| crystal | system | functional | remark | Gibbs free energy barrier at 25 °C (largest rise from the reactants or any preceding minimum) [kJ/mol] | log10 of the reaction rate per bond in 1/s from the Eyring equation at 25 °C with 1 M etchant |
|---|---|---|---|---|---|
| F⁻-induced Si–N bond scission in Si(NH2)3-NH2 (a cluster representing silicon nitride) in water | microsolvated by 2 extra waters, 1 mol/L etchant, associative route | ωB97M-V/C-PCM//B3LYP-D4 | this method missed its lab check; ωB97M-V's Si-N barriers are far below those from measured etch rates | 69.6 | 0.6 |